Simulation summary

A Pt_Si-Sb_Si pair in diamond cubic Si (in its lowest form at each charge) was studied in r²SCAN (remark: the spin is unsure), where its lowest principal value of the elastic dipole (positive if it expands the crystal) (charge 0) equals -1.1 eV, its middle principal value of the elastic dipole (positive if it expands the crystal) (charge 0) equals 6.1 eV and its highest principal value of the elastic dipole (positive if it expands the crystal) (charge 0) equals 14.7 eV.